First-principles data

crystal  symmetry  system  method  remark  result
anatase TiO₂  #141  substitutional Al on the Ti site paired with substitutional Y on the Ti site, charge -2, atom: Y with 6 O at 2.10 to 2.25 Å, part of the defect  r²SCAN ΔSCF  such values missed their lab check, which had only other elements  core-level Y 3d binding-energy shift (relative to Y on Ti's site at charge -1) -0.03 eV; initial-state part of the Y 3d shift (relative to Y on Ti's site at charge -1) -0.04 eV; final-state (screening) part of the Y 3d shift (relative to Y on Ti's site at charge -1) 0.01 eV
AlH(CH3)2 adsorbed on Al-terminated Al3Ta(110) precovered with 17.9 Ta per nm²  -  1.4 nm² cell  r²SCAN+rVV10//rev-vdW-DF2  the same calculation in rev-vdW-DF2 missed its lab check on clean surfaces; it may split as it lands  adsorption energy (negative if bound) -4.23 eV; change in adsorption energy from the clean surface (positive if weaker) -2.27 eV
short-circuited W(110)/Pca2_1-Hf₀.₅Zr₀.₅O₂(001)/W(110) heterostructure  -  8 cation planes, ordered alloy, bcc W in-plane strained to the film, abrupt interfaces and one domain, polarization from a cubic fluorite reference pointing toward the top interface, single O atom inserted between cation planes 1 and 2 from the bottom, one per 79 Å², neutral  PBEsol on r²SCAN+rVV10 geometries  not checked against measurements  formation energy of the added O (relative to O2 at 0 K, uncorrected) -0.95 eV
an N vacancy with added O near the interface of Si3N4 on Si(001)  -  2.1 Å into the amorphous Si3N4 from interface 1  DFT-HSE06  one site in one model; one charge is only metastable; includes a wider rearrangement of the stack; the defect moves or rebonds away from this site; this method missed its lab check  transition level above valence band of Si (0/-1) -0.54 eV
α-cristobalite SiO₂(101) with OSiMe3 and OH coverages of 2.4 and 2.4 nm⁻²  -  C atom (in a molecule with no bond to the surface; bonded to 3 H and O; C-O 1.41 Å) of intact adsorbed Hf(OMe)4, surface coverage 0.61 nm⁻²  PBEsol ΔSCF on r²SCAN+rVV10 geometries  not checked against measurements; one of several forms of this termination  core-level C 1s binding-energy shift (relative to C bonded to 3 H and O in gaseous Hf(OMe)4) -1.42 eV
Ge  -  substitutional Mg dopant, at the measured lattice, charge -2, Td symmetry, atom: the defect's Mg, with 4 Ge as neighbours  DFT-r2SCAN  the cell may be too small  on-site force constant (stiffest axis, with all other atoms held) 9.15 eV/Å²; on-site force constant (middle axis, with all other atoms held) 9.12 eV/Å²; on-site force constant (softest axis, with all other atoms held) 9.08 eV/Å²
a-In-Ga-O (cation ratio In:Ga = 3:1)  -  O atom (bonded to 3 In and 1 Ga; 3.73 Å from the defect) at an O vacancy with one H 3.2 Å away (charge -1; as H on metal; the missing O was bonded to 4 In; the metals nearest to the vacant site are In at 1.8 Å, In at 1.8 Å, In at 2.4 Å, In at 3.8 Å and In at 3.8 Å)  DFT-r2SCAN  not checked against measurements; a learned potential made the glass; metals trap two of the electrons, and in HSE06 such forms are almost never as stable as charge +1; without the cell's charged background, about 0.2 eV higher per unit of positive charge; with the core hole its sign may differ  initial-state O 1s binding-energy shift (relative to its element's mean in the defect-free film) -0.21 eV; initial-state O 1s binding-energy shift (relative to the same atom without the defect) -0.20 eV
β-Ga₂O₃(100) slab in vacuum (6 cation layers, bulk space group C2/m)  -  indexed on a 12.2 × 3.0 × 5.8 Å cell, 2×1 cell, bare, doped with 1 Mg for Ga and 1 interstitial H per 35 Å² cell, dopants in the outermost cation layer  LDA on r²SCAN+rVV10 geometries  not checked against measurements  solution energy (taking up rock-salt MgO and H2O and giving off β-Ga2O3) -0.589 eV per Mg; change on doping in the vacuum-level step (face near the dopants minus far face) -1.15 eV
gas-phase activation of H₂O by Cu(acac) to give the oxidative addition product CuH(acac)(OH)  -  acac: acetylacetonate  ωB97M-V//ωB97X-D3(BJ)  this method missed its lab check on transition metals' reaction enthalpies; a species has a lower, rearranged form  reaction enthalpy at 298 K 107.0 kJ/mol; Gibbs energy of reaction at 100 °C and 1 bar 162.8 kJ/mol; Gibbs energy of reaction at 200 °C and 1 bar 177.8 kJ/mol; Gibbs energy of reaction at 300 °C and 1 bar 192.5 kJ/mol; Gibbs energy of reaction at 400 °C and 1 bar 207.0 kJ/mol
amorphous InGaZnO₄ quenched at 3 K/ps  -  In atom (bonded to 5 O; 3.64 Å from the defect) at interstitial H (charge +1; as a hydroxyl; nearest metals Zn at 2.3 Å, Zn at 2.4 Å, Zn at 2.5 Å, Ga at 2.6 Å and In at 2.9 Å)  LAK on r²SCAN geometries  such values missed their lab check, which had only other elements; a learned potential made the glass; includes a lasting rearrangement of the glass  quadrupole coupling C_Q of ¹¹⁵In -251 MHz
rutile SnO2  P42/mnm  In on Sn's site next to Nb on Sn's site, charge +1, spin 1/2, about Cs symmetry, nucleus: Sn with 6 O at 2.05 to 2.08 Å, 4.77 Å from the atom with the most spin, mean of 2 alike  r²SCAN on HSE06 geometries  -  net spin on the atom (in its Voronoi cell) -0.001 electrons
dissociation of SiHCl₃* into SiCl₃* and H* on the Si-terminated C54 TiSi₂(111) surface precovered with 17.6 Ti atoms/nm²  -  in-plane cell area 1.36 nm²  r²SCAN+rVV10//rev-vdW-DF2  the same calculation in rev-vdW-DF2 missed its lab check on clean surfaces' barriers; the program warned about an electronic state; no saddle, as the path falls straight to the products; a reactant or product has no intact minimum; further bonds break past the saddle  energy of the proposed path's top relative to the gas-phase reactant -0.43 eV
HfSSe (Se-Hf-S from the top) on HfSe₂ halfway between AbC AcB and AbC BaC stacking  -  stacking listed bottom to top, anions in uppercase, layers strained to a common in-plane lattice constant  DFT (LDA)  not checked against measurements; rough, as the gap is nearly or fully closed  energy relative to AbC AcB stacking 10.18 meV per unit cell; interlayer spacing between the facing atomic planes 3.026 Å; electrostatic potential step (vacuum above minus below) -54.5 mV
GaP  -  substitutional Cd on the Ga site paired with substitutional Cd on the Ga site, charge -1, spin 1/2, about C2v symmetry, nucleus: P with 4 Ga at 2.36 to 2.37 Å, 7.72 Å from the atom with the most spin, mean of 2 alike  DD-PBE0 on HSE06 geometries  the isotropic part lacks core polarization  isotropic ³¹P hyperfine coupling a 12.3 MHz; axial ³¹P hyperfine coupling b (A∥ = a + 2b) 11.6 MHz
near-interfacial silicon vacancy in a SiO₂/Si₀.₇₅Ge₀.₂₅ heterostructure ((110) orientation, Si₀.₇₅Ge₀.₂₅ strained in plane to match silicon)  -  6.5 Å into Si₀.₇₅Ge₀.₂₅ from interface no. 2, site having 2 Ge and 2 Si atoms as bonding partners  DFT-HSE06  one site in one model  net spin moment (charge state +2) 0.00 μB; shortest distance across the vacancy, Si-Ge (charge state +2) 3.63 Å
bare β-Si3N4(0001)  -  C atom (bonded to 2 H and C, and to Si of the surface) of intact adsorbed GaEt3, coverage 0.67 per nm²  r²SCAN ΔSCF on r²SCAN+rVV10 geometries  not checked against measurements; the surface is metastable, as it has a lower form; partly dissociated, with a bond stretched by over 18%; at best metastable, as a reacted form is lower  core-level C 1s binding-energy shift (relative to C bonded to 2 H, C and Ga in gaseous GaEt3) 0.60 eV; initial-state part of the C 1s shift (relative to C bonded to 2 H, C and Ga in gaseous GaEt3) 1.80 eV; final-state (screening) part of the C 1s shift (relative to C bonded to 2 H, C and Ga in gaseous GaEt3) -1.20 eV
amorphous Ga-Zn oxide (Ga:Zn = 5:1)  -  Ga atom (bonded to 4 O; 3.55 Å from the defect) at an O vacancy holding two H (charge +2; as one H on metal and a hydroxyl; the missing O was bonded to 3 Ga; nearest metals Ga at 1.6 Å, Ga at 2.6 Å, Ga at 3.0 Å, Ga at 3.3 Å and Ga at 3.3 Å)  HSE06 on r²SCAN geometries  such values missed their lab check; a learned potential made the glass  quadrupole coupling C_Q of ⁷¹Ga 14.4 MHz
the reaction Cu(hfac)(cod)* → Cu(cyclo[CH2CH2CHCHCH2CHCHCH])(hfac)* + H* on Al-terminated θ-CuAl2(001) precovered with 15.9 Al per nm²  -  1.83 nm² cell, cod: 1,5-cyclooctadiene, hfac: hexafluoroacetylacetonate  harmonic transition-state theory on optB88-vdW//rev-vdW-DF2  the same calculation in rev-vdW-DF2 missed its lab check on clean surfaces' barriers; the surface itself rearranges; may be too fast, as any rise to the separated fragments isn't counted  log10 of the forward rate constant in s⁻¹ (200 °C) -1.6; log10 of the forward rate constant in s⁻¹ (300 °C) 1.0; log10 of the forward rate constant in s⁻¹ (400 °C) 2.8
(1̄11)-oriented monoclinic HfO₂ with a hydroxylated surface holding 2.3 terminal OH, 2.3 bridged OH and 2.3 H₂O per square nanometre  -  N atom (bonded to 2 C and Hf; N-C 1.45 Å, N-Hf 2.07 Å; one of 2 alike) of intact adsorbed Hf(NMe2)4, surface coverage 0.76 nm⁻²  r²SCAN ΔSCF on r²SCAN+rVV10 geometries  not checked against measurements; at best metastable, as a reacted form is lower; a bond of the surface opens  core-level N 1s binding-energy shift (relative to N bonded to 2 C and Hf in gaseous Hf(NMe2)4) -0.80 eV; initial-state part of the N 1s shift (relative to N bonded to 2 C and Hf in gaseous Hf(NMe2)4) 0.09 eV; final-state (screening) part of the N 1s shift (relative to N bonded to 2 C and Hf in gaseous Hf(NMe2)4) -0.89 eV
gas-phase proton-transfer reaction AlH(CH₃)(NH₂) + NH₃ → AlH(NH₂)₂ + CH₄  -  -  ωB97M-V//ωB97X-D3(BJ)  -  reaction enthalpy at 298 K -90.3 kJ/mol; Gibbs energy of reaction at 100 °C and 1 bar -83.5 kJ/mol; Gibbs energy of reaction at 200 °C and 1 bar -82.1 kJ/mol; Gibbs energy of reaction at 300 °C and 1 bar -80.7 kJ/mol; Gibbs energy of reaction at 400 °C and 1 bar -79.3 kJ/mol
N₂H₄ on C₆H₆/Mo(110) at a precoverage of 1.7 C₆H₆/nm²  -  in-plane cell area 1.75 nm²  optB88-vdW//rev-vdW-DF2  the same calculation in rev-vdW-DF2 missed its lab check on clean surfaces; the clean surface's cell may differ in width  change in adsorption energy from the clean surface (positive if weaker) 0.34 eV
RuO2  P42/mnm  cleavage on the (100) plane, rutile-type structure, cut between atomic planes 0.50 Å apart, with O outermost on both sides  DFT-r2SCAN  not checked against measurements; alternating moments, which are left out, would lower it  rigid work of separation (both faces together, unrelaxed) 4.37 J/m²; peak traction (in rigid separation) 37.3 GPa; opening at the peak traction 0.45 Å; rigid work of separation per broken bond 1.90 eV
a-In-Ga-O (cation ratio In:Ga = 2:1)  -  In atom (bonded to 5 O at 2.08 to 2.29 Å), melt-quench model no. 7, without defects  HSE06 on r²SCAN geometries  such values missed their lab check, which had only other elements; a learned potential made the glass  quadrupole coupling C_Q of ¹¹⁵In 265 MHz
ferroelectric TaLiO₃  #161  Al in an interstitial position  DFT-HSE06  a lower state may be missing; a less sure level; may be too deep; the host's gap is unsure; the guest may have taken a host atom's site; this method missed its lab check  transition level below conduction band (+3/+2) 0.33 eV
NiSi₂  #225  Cd diffusing by the vacancy mechanism, substituting for Si, as a complex with a vacant Si site  DFT-r2SCAN  not checked against measurements  solute-vacancy binding energy (positive if they attract) -0.14 eV
reaction C2H4* → 2 CH2* on Si-terminated PtSi(011) (axes b < a < c) precovered with 15.8 Si per nm²  -  in-plane cell area 1.58 nm²  optB88-vdW//rev-vdW-DF2  the same calculation in rev-vdW-DF2 missed its lab check on clean surfaces' barriers; the barrier may be too high, as the path starts above the reactants' lowest state; the surface itself rearranges; the search may have missed a lower arrangement of the layer  reverse activation barrier from the separately adsorbed products 2.27 eV; energy of the transition state relative to the gas-phase reactant 0.56 eV; energy of the transition state less that on the clean surface, both relative to the gas 0.07 eV
reactant complex of the gas-phase addition Ta((CH3)3CN)(N(CH3)2)3 + HCl → Ta((CH3)3CNH)(N(CH3)2)3Cl  -  multiplicity = 1  PBE0-D3(BJ)//ωB97X-D3(BJ)  not checked against measurements  enthalpy at 298 K relative to the separated reactants -46.9 kJ/mol
CoCl2(10-14) with one added CoCl2 unit  -  reaction Co* + Cl* + CH3OH(g) → Co(OCH3)* + HCl(g) at the added Co atom (originally bonded to 4 Cl), 1.49 nm² cell  rev-vdW-DF2//r²SCAN+rVV10  not checked against measurements; its electronic state is in doubt  reaction energy of the ligand's uptake 0.22 eV
(100) surface of HfF₄  -  ligand transfer F* + BF2Cl → Cl* + BF3, which hands Cl to a top Hf atom (originally bonded to 6 F), surface area of 1.52 nm² per cell  HSE06-D3(BJ)//r²SCAN+rVV10  r2SCAN+rVV10 missed its lab check on barriers; a more strongly bound state lies off this path  overall barrier (largest rise from any state to a later one, desorption included) 0.16 eV
Si  #227  vanadium on the silicon site at the undissociated screw dislocation, Burgers vector 1/2⟨110⟩, line along ⟨110⟩, core structure: glide set, reconstructed with a double period, one defect per 15.4 Å of line  HSE06 on r²SCAN geometries  the same calculation in r2SCAN missed its lab check  binding energy to the dislocation (positive if they attract, Fermi level 0.22 eV above the valence band) 1.15 eV; binding energy to the dislocation (positive if they attract, Fermi level 0.95 eV above the valence band) 1.01 eV
gaseous Bi(OH)  -  name: hydroxobismuth  binary-encounter-Bethe (BEB) theory on Hartree-Fock orbitals with an ωB97M-V threshold  this method missed its lab check  peak total electron-impact ionization cross section 6.61 Å²
NiSi  Pnma  MnP-type structure, axes b < a < c, in uniaxial strain normal to (010), lateral lattice held  DFT-r2SCAN  past the first instability in r2SCAN  volume change (at 15% tensile strain) 15.0 %; volume change (at 18% tensile strain) 18.0 %; volume change (at 21% tensile strain) 21.0 %; volume change (at 24% tensile strain) 24.0 %; volume change (at 27% tensile strain) 27.0 %; volume change (at 30% tensile strain) 30.0 %